Calculated properties

Crystal, Symmetry, System, Functional, Remark, Result
(11-20)-oriented Ga2Zn2SrBa2 surface, R-3m, 6.7 Å slab, PET-OMat-S (machine-learned potential), -, surface energy 0.48 J/m²
PdBaGe2, R-3m, "neutral palladium vacancy (V_Pd), 52 atoms/cell", AM05, -, density of states within about 0.4 eV of the Fermi level 0.338 states/eV per atom
PtSn2HfS8, P3m1, "neutral tin vacancy (V_Sn) (site 1 of 2), 36-atom host supercell, chemical potentials taken from the elemental phases", optPBE-vdW, doubtful: it includes the strain energy of another functional's geometry, formation energy 3.06 eV
Sn3VS6Se2, P2/m, "indium on the tin site (In_Sn) (site 2 of 3), on 1 of 6 sublattice sites", r2SCAN+D3(BJ), -, density of states within about 0.4 eV of the Fermi level 0.315 states/eV per atom; spin polarisation near the Fermi level 48.32 %; net spin moment of the cell 1.304 μB; largest spin moment on one atom 1.077 μB
GaRhV6, Pm-3, "silver on the rhodium site (Ag_Rh), on 1 of 4 sublattice sites", HSEsol, -, density of states within about 0.4 eV of the Fermi level 0.742 states/eV per atom
Co2Sn3, P63/mmc, -, MS-PBEl, -, density of states within about 0.4 eV of the Fermi level 0.758 states/eV per atom
AlCo2Mo, P4/mmm, -, HSE06 hybrid DFT, -, density of states within about 0.2 eV of the Fermi level 0.236 states/eV per atom; mean Fermi velocity 7.613 10⁵ m/s
PdNi2Sn4, C2/m, "(110) surface, 11.6 Å film", r2SCAN meta-GGA, -, surface energy 1.10 J/m²
Sr8N4O, F-43m, -, rSCAN, doubtful: it includes the strain energy of another functional's geometry, formation energy -1.00 eV per atom
VSe2 (vanadium diselenide), P6_3/mmc, "neutral nitrogen interstitial (N_i), 36 atoms/cell", r2SCAN+D3(BJ), -, density of states within about 0.4 eV of the Fermi level 0.419 states/eV per atom; spin polarisation near the Fermi level 42.26 %; net spin moment of the cell 9.239 μB; largest spin moment on one atom 1.228 μB
delafossite silver indium oxide, -, "vanadium on the indium site, on 1 of 7 sublattice sites", HSE06 hybrid DFT, doubtful: it includes the strain energy of another functional's geometry, substitution energy -2.64 eV
ZnPd3Ca2, R-3m, "yttrium on the calcium site (Y_Ca), on 1 of 8 sublattice sites", r2SCAN meta-GGA, -, density of states within about 0.4 eV of the Fermi level 0.359 states/eV per atom
ordered NbS0.5Se1.5, P-6m2, "neutral nitrogen interstitial (N_i), 36 atoms/cell", DFT-LDA, -, density of states within about 0.4 eV of the Fermi level 0.620 states/eV per atom
(100)-oriented NiCaPN surface, P4/nmm, 9.0 Å slab, r2SCAN+rVV10, -, density of states within about 0.2 eV of the Fermi level 0.428 states/eV per atom
GaCuSiO4, I2_12_12_1, "neutral copper vacancy (V_Cu), 28 atoms/cell", DFT (PBEsol), -, net spin moment of the cell 1 μB; largest spin moment on one atom 0.282 μB
AlZr6As2, P-62m, -, PET-OMat-S (machine-learned potential), -, shear modulus (Hill average) 51.47 GPa; Young's modulus (Hill average) 134.1 GPa; elastic constant C11 186.5 GPa; elastic constant C12 90.17 GPa; elastic constant C13 82.56 GPa; elastic constant C33 145.7 GPa
orthorhombic copper germanate, Pmma, -, MS-B86bl, not the ground state, largest spin moment on one atom 0.690 μB
(10-11)-oriented Fe6MnGe6 surface, P6/mmm, 3.8 Å slab, DFT (PBEsol), -, work function 4.57 eV
GaAuBa, P2_13, -, PET-OMAD-S (machine-learned potential), -, bulk modulus 49 GPa
CoPt4Ni, P4/mmm, -, DFT (PBEsol), -, elastic constant C13 207.7 GPa; elastic constant C33 345.0 GPa; elastic constant C44 127.8 GPa; largest spin moment on one atom 1.997 μB; Poisson's ratio (Hill average) 0.319; longitudinal speed of sound in a polycrystal 4.737 km/s
(100)-oriented Ni3V surface, Pmmn, 6.1 Å slab, PET-OMat-S (machine-learned potential), -, surface energy 2.36 J/m²
Ta4Nb4AsP7, Cm, "neutral Nb vacancy (site 4 of 4), 32-atom cell, from the pure elements", r2SCAN meta-GGA, -, formation energy 4.71 eV
OsClBr3, Cc, -, r2SCAN+rVV10, -, lattice constant a 7.224 Å; lattice constant b 14.33 Å; lattice constant c 6.248 Å
Co2Ni2PdPt5Cu6, P1, -, DFT (PBEsol), -, density of states within about 0.4 eV of the Fermi level 1.011 states/eV per atom; spin polarisation near the Fermi level -30.54 %; largest spin moment on one atom 1.766 μB; energy of mixing from Co2Ni3Pt5Cu6 and Co2Pd3Pt5Cu6 in the P1 structure 11.36 meV/atom
Cr6WMoTi4, I4/mmm, -, MACE-MPA-0 (machine-learned potential), -, volume 14.1 Å³ per atom
(11-20)-oriented CuCo3 surface, R-3m, 3.7 Å slab, DFT (PBEsol), -, work function 4.47 eV
B2PAs, Cm, "selenium on the phosphorus site (Se_P), +1.2% biaxial strain in the (10-10) plane (cubic {211}), 1 in 9 substituted", HSE06 hybrid DFT, -, calculated widest gap near the Fermi level 1.502 eV; calculated gap between filled and empty levels 0.000 eV
TaHf4Se10, P-3m1, "chlorine on the selenium site (Cl_Se) (site 1 of 5), on 1 of 40 sublattice sites", rVV10, -, substitution energy -0.63 eV
akimotoite (magnesium metasilicate), R-3, "iron on the silicon site (Fe_Si), on 1 of 14 sublattice sites", BEEF-vdW, doubtful: it includes the strain energy of another functional's geometry, substitution energy 4.64 eV
HfZrN, P3m1, "(11-20) surface, 4.8 Å film", r2SCAN+SOC, -, work function 3.22 eV
RuLaMg, P31m, "neutral lanthanum vacancy (V_La), 27 atoms/cell", DFT (PBEsol), -, density of states within about 0.4 eV of the Fermi level 0.602 states/eV per atom
(001)-oriented VIn2O5 surface, Cmcm, 15.4 Å slab, r2SCAN meta-GGA, -, mean distance to the nearest neighbour 1.934 Å; distance between the film's outermost nuclei 13.68 Å; shortest distance between two atoms 1.672 Å